Computed values

Within SOGGA, a thin (101̄1)-oriented layer of Ni₂AuIn₄ (slab thickness of about 7 Å, surface indexed in the ordered cell) is found to have an electronic DOS in a window of about ±0.2 eV centered on the Fermi energy of 0.588 states/eV per atom.